Computed values

Crystal, Space group, Case, Method, Remark, Result, experiment
Ca2BiCrO6, "Cmc21, No. 36", bands: r2scan, constrained RPA (on r2SCAN's bands without spin), -, "partially screened Coulomb interaction U of the frontier d bands (cRPA) 3.8 eV; intra-atomic exchange parameter J_cRPA for the frontier d states 0.39 eV; correlation strength U/W of the frontier d bands from constrained RPA 18.27; energy needed to transfer an electron from one ion to another, normalized by its orbitals' broadening from hopping 13.79", -
MgTiPt2(001) surface, "P4/mmm, No. 123", -, r2SCAN meta-GGA, -, surface energy σ 1.77 J m-2, -
Fe2Co3Ga, P-3m1, (01-11) surface, r2SCAN meta-GGA, -, electron work function 4.11 eV, -
AgCdInS3, "C2221, No. 20", neutral silver vacancy defect, r2SCAN+rVV10, -, change in total cell magnetization due to one vacancy 0.00 μ_B, -
C14 WFe2, -, element: Fe, "r2SCAN, contact part", -, Fe contact hyperfine field Bc 24.3 T, -
LiGe3AsTe5, "R3m, No. 160", -, r2SCAN+rVV10, -, elastic shear modulus 24 GPa; Young's modulus of elasticity 60 GPa, -
AgCuZnSiTe4, "I-4, No. 82", -, HSE06 hybrid DFT, -, theoretical Eg (direct) 1.60 eV; theoretical energy gap including spin-orbit interaction 1.39 eV, -
BaSb3, C2/m, -, r2SCAN+rVV10, -, formation energy -0.69 eV per atom, -
CaAu2Al3, "C2/m, No. 12", -, r2SCAN meta-GGA, -, formation energy -0.61 eV per atom, -
AlAsSe3, "Cmc21, No. 36", -, G0W0 with spin-orbit coupling, -, theoretical bandgap 1.77 eV, -
YGaI, "P-3m1, No. 164", -, r2SCAN+rVV10, -, cell volume per atom 28.7 Å³ per atom, -
CuRhSnS4, Imma, (010) surface, r2SCAN meta-GGA, -, surface energy σ 0.77 J m-2, -
BaYF5, C2/c, (010) surface, r2SCAN meta-GGA, -, surface energy σ 0.45 J m-2, -
Ba4Cu2Sc2O9, "Pmmm, No. 47", "neutral oxygen vacancy defect, O-rich", r2SCAN meta-GGA, -, formation enthalpy 0.65 eV, -
Mn3Fe2Ge3, "P63/mcm, No. 193", interstitial carbon, r2SCAN meta-GGA, -, binding energy for single-C insertion -0.43 eV; effective volume of one added carbon atom -3.6 Å3; change in total magnetic moment of the cell on adding one C atom -3.19 μ_B, -
Cu5Sn2Te7, "C2, No. 5", -, RPBE, relaxed again to a volume 9% larger than its try's, ΔE_ads(CO) at the RPBE level -0.54 eV; ΔE_ads(COOH) at the RPBE level -0.17 eV; DFT-RPBE adsorption energy of CO relative to that of COOH -0.38 eV, -
HfWTc2, Fm-3m, (100) surface, r2SCAN meta-GGA, -, surface energy σ 3.20 J m-2, -
Nd2TeS2(01-11) surface, "P-3m1, No. 164", -, r2SCAN meta-GGA, 4f levels left out, ionization potential 5.58 eV, -
BaAu3Bi3(0001) surface, "P63/m, No. 176", -, r2SCAN meta-GGA, -, electron work function 3.67 eV, -
Dy2O3, "P-3m1, No. 164", -, "derived from HSE06, and from the study of self-trapping (r2SCAN, with the carrier's self-interaction removed), with any spin-orbit correction", 4f levels left out, theoretical band gap (including any spin-orbit correction) minus the self-trapped hole level depth 4.41 eV, -
Sc5Hf3N8, "R-3m, No. 166", -, r2SCAN meta-GGA, -, elastic shear modulus 182 GPa; Young's modulus of elasticity 435 GPa, -
Sc4O5(130) surface, "I4/m, No. 87", -, r2SCAN meta-GGA, -, "r2SCAN E_ads(CH4, molecular) -0.20 eV", -
CdInAsTe, "R3m, No. 160", -, r2SCAN meta-GGA, -, cell volume per atom 31.6 Å³ per atom, -
PrIO5, "C2/c, No. 15", -, HSE06 hybrid DFT, 4f levels left out, theoretical bandgap 3.13 eV, -
Cr2GaC MAX phase, "P63/mmc, No. 194", -, DFT (PBEsol), -, bulk modulus B 191 GPa, bulk modulus 188 GPa (MAX phase)
Hf3Ge(110) surface, "P42/n, No. 86", -, r2SCAN meta-GGA, -, surface energy σ 1.88 J m-2, -
Ti8NH2, P-3m1, -, r2SCAN meta-GGA, -, cell volume per atom 13.5 Å³ per atom, -
AgAl2, I4/mcm, -, r2SCAN meta-GGA, -, bulk modulus B 92 GPa, -
K2MnF8, "Pnma, No. 62", -, HSE06 hybrid DFT, -, theoretical Eg (direct) 2.05 eV, -
Sc3IrO, "Cmcm, No. 63", -, r2SCAN+rVV10, -, mass density 7.14 g cm⁻³; ΔE vs. competing phases 32 meV atom⁻¹; cohesive energy of the solid 6.41 eV per atom; total density of states (TDOS) at EF 0.67 per eV per atom, -
Ra2HoNbO6, Fm-3m, -, r2SCAN meta-GGA, -, electronic dielectric permittivity εel (r2SCAN meta-GGA) 4.50, -
ScInTe3, R3m, -, HSE06 hybrid DFT, -, theoretical bandgap 0.40 eV, -